Simulation summary

Compound  Space group  System  Functional  Remark  Result
Hf  P63/mmc  F trapped at a vacancy, F next to 3 Hf, including the vacancy's formation, F taken from F2 gas  r²SCAN+rVV10 on rescaled r²SCAN geometries  not checked against measurements  solution energy (without zero-point energy) -2.08 eV; solution energy (with zero-point energy from r2SCAN) -2.06 eV
trigonal V₂N  P3̄1m  substitutional Rh on the N site (Rh_N), lowest of the nonequivalent sites, elemental-reference or zero-vacancy-energy bounds for the rich limits, equilibrium with other compounds disregarded  PBEsol on r²SCAN geometries  not checked against measurements  solution energy (V-rich, Rh from bulk Rh) 3.18 eV; solution energy (N-rich, Rh from bulk Rh) 6.56 eV
Re  P63/mmc  Hf on Re's site  optB86b-vdW on r²SCAN geometries  not checked against measurements  solution energy (against bulk Hf) 0.77 eV
tetragonal CuAl₂  I4/mcm  substitutional La on the Cu site (La_Cu)  optB86b-vdW on r²SCAN geometries  not checked against measurements; the whole cell distorts, so it may depend on the cell's size  solution energy (against bulk La and bulk Cu) 2.70 eV
Mo3Al  Pm-3n  Ru on Al's site  optB86b-vdW on r²SCAN geometries  not checked against measurements  solution energy (against bulk Ru and bulk Al) 1.57 eV
TiC  Fm-3m  Be on Ti's site, rich limits set by the pure elements or spontaneous vacancies, ignoring other compounds  optB86b-vdW on r²SCAN geometries  not checked against measurements  solution energy (Ti-rich, Be from bulk Be) 4.14 eV; solution energy (C-rich, Be from bulk Be) 3.27 eV
hexagonal Pd₂Si  P6̄2m  substitutional Ir on the Si site (Ir_Si), most stable of the symmetry-inequivalent sites  PBEsol on r²SCAN geometries  not checked against measurements  solution energy (against bulk Ir and bulk Si) 3.67 eV
Al₂SiO₅ glass  -  one Ne atom, most favorable site in one cell, center to nearest glass atom 2.54 Å before insertion, shortest contact after insertion 2.61 Å for Ne–O  r²SCAN on r²SCAN+rVV10 geometries  not checked against measurements; a learned potential made the glass  solution energy (from the free gas, negative if bound) 0.15 eV
trigonal Nb₂N  P3̄1m  V_Nb–C complex, 5 Nb and 2 N around C, counting Nb vacancy formation relative to pure Nb, C chemical potential set by diamond  PBEsol on rescaled r²SCAN geometries  not checked against measurements; a site further from the vacancy may bind it more  solution energy (without zero-point energy) 2.77 eV
hexagonal Ti₂AlN  P6₃/mmc  substitutional Cd on the N site (Cd_N)  PBEsol on r²SCAN geometries  not checked against measurements  solution energy (against bulk Cd and N2) 10.61 eV
amorphous SnO2  -  one He atom, at one cell's lowest site, centred 2.34 Å from the nearest atom of the undisturbed glass, closest contact He to O 2.39 Å  r²SCAN+rVV10  not checked against measurements; a learned potential made the glass  solution energy (from the free gas, negative if bound) 0.27 eV; zero-point correction to the solution energy 0.06 eV
Bi interstitial in a-Ta₄N  -  atom relaxed after insertion at the largest voids, unweighted mean over sites  r2SCAN  not checked against measurements; a learned potential made the glass  solution energy (against bulk Bi) 1.11 eV
an extra Re atom in amorphous Ru50Ti50  -  relaxed from the largest voids, mean over sites  r2SCAN  not checked against measurements; a learned potential made the glass  solution energy (against bulk Re) 0.96 eV
interstitial La in Si-rich a-SiN:H (13 at.% H)  -  charge q = +1, EF − E_VBM = Eg/2, mean of the per-cell minimum-energy sites  PBEsol on r²SCAN geometries  not checked against measurements; the glass is a bond-switching model  solution energy (against bulk La) -1.28 eV; solution energy (against a free La atom) -6.03 eV
tetragonal WSi₂  I4/mmm  substitutional Ir on the Si site (Ir_Si), element-rich limits at μi = μi(pure element) or where a vacancy formation energy reaches zero, other compounds neglected  optB86b-vdW on r²SCAN geometries  not checked against measurements; may not be converged with the cell's size  solution energy (W-rich, Ir from bulk Ir) 2.04 eV; solution energy (Si-rich, Ir from bulk Ir) 2.50 eV
Fe interstitial in a-Si₃N₄  -  charge q = +2, EF − E_VBM = Eg/2, mean of the per-cell minimum-energy sites  HSE06 on r²SCAN geometries  not checked against measurements; a learned potential made the glass; the guest binds to a flaw of the glass in some cells  solution energy (against a free Fe atom) -2.51 eV
orthorhombic RhSi  Pnma  substitutional Mg on the Si site (Mg_Si)  PBEsol on r²SCAN geometries  not checked against measurements  solution energy (against bulk Mg and bulk Si) 1.61 eV
Rh interstitial in a-Al₃O₃N  -  charge q = +2, EF − E_VBM = Eg/2, mean of the per-cell minimum-energy sites  DD-PBE0 on r²SCAN geometries  not checked against measurements; a learned potential made the glass  solution energy (against a free Rh atom) -1.58 eV
WN  Pm-3m  interstitial Ge  optB86b-vdW on r²SCAN geometries  not checked against measurements  solution energy (against bulk Ge) 2.62 eV
Y interstitial in a-WSi₂  -  atom relaxed after insertion at the largest voids, unweighted mean over sites  RPBE on r²SCAN geometries  not checked against measurements; a learned potential made the glass  solution energy (against bulk Y) -1.06 eV
cubic W  Pm3̄n  substitutional Mn impurity (Mn_W), most stable of the symmetry-inequivalent sites  optB86b-vdW on r²SCAN geometries  not checked against measurements  solution energy (against bulk Mn) 0.22 eV
trigonal Ni₂Al₃  P3̄m1  V_Al–Br complex, lowest-energy Al site, Br coordinated by 5 Ni and 3 Al, vacancy formation energy included, Br from HBr releasing H₂, Al referenced to the pure element  r2SCAN  not checked against measurements  solution energy (without zero-point energy) 3.78 eV; solution energy (with zero-point energy) 3.77 eV
Ti2AlC  P63/mmc  Cl trapped at a vacancy of C, Cl next to 6 Ti, including the vacancy's formation, Cl taken from Cl2 gas, removed C referred to the pure element  PBEsol on rescaled r²SCAN geometries  not checked against measurements  solution energy (without zero-point energy) 1.20 eV; solution energy (with zero-point energy from r2SCAN) 1.25 eV
Ta4N5  I4/m  Na on Ta's site  PBEsol on r²SCAN geometries  not checked against measurements  solution energy (against bulk Na and bulk Ta) 2.40 eV
orthorhombic Mo₂C  Pbcn  substitutional Si on the C site (Si_C)  PBEsol on r²SCAN geometries  not checked against measurements  solution energy (against bulk Si and diamond) 3.24 eV
P interstitial in a-Ni₅₀Zr₅₀  -  atom relaxed after insertion at the largest voids, unweighted mean over sites  PBEsol on r²SCAN geometries  not checked against measurements; a learned potential made the glass  solution energy (against bulk P) -2.40 eV; solution energy at the easiest hop's saddle (against bulk P) -1.50 eV
cubic Mo₃Si  Pm3̄n  substitutional Fe on the Si site (Fe_Si), element-rich limits at μi = μi(pure element) or where a vacancy formation energy reaches zero, other compounds neglected  PBEsol on r²SCAN geometries  not checked against measurements  solution energy (Mo-rich, Fe from bulk Fe) 0.28 eV; solution energy (Si-rich, Fe from bulk Fe) 1.76 eV
cubic ScAl  Pm3̄m  substitutional Ca on the Sc site (Ca_Sc), element-rich limits at μi = μi(pure element) or where a vacancy formation energy reaches zero, other compounds neglected  r2SCAN  not checked against measurements  solution energy (Sc-rich, Ca from bulk Ca) 0.90 eV; solution energy (Al-rich, Ca from bulk Ca) -0.09 eV
cubic RuSi  Pm3̄m  substitutional Cd on the Ru site (Cd_Ru)  r2SCAN  not checked against measurements; may not be converged with the cell's size  solution energy (against bulk Cd and bulk Ru) 5.13 eV
cubic RhAl  Pm3̄m  substitutional Ga on the Al site (Ga_Al), element-rich limits at μi = μi(pure element) or where a vacancy formation energy reaches zero, other compounds neglected  PBEsol on r²SCAN geometries  not checked against measurements  solution energy (Rh-rich, Ga from bulk Ga) -1.41 eV; solution energy (Al-rich, Ga from bulk Ga) 0.52 eV
cubic TaC  Fm3̄m  V_C–P complex, P adjacent to 6 Ta, relative to the defect-free crystal and gas-phase P2, pure C as reservoir for the removed C  RPBE on rescaled r²SCAN geometries  not checked against measurements  solution energy (without zero-point energy) 1.49 eV; solution energy (with zero-point energy from r2SCAN) 1.55 eV
cubic IrAl  Pm3̄m  substitutional Re on the Ir site (Re_Ir)  RPBE on r²SCAN geometries  not checked against measurements; may not be converged with the cell's size  solution energy (against bulk Re and bulk Ir) 0.90 eV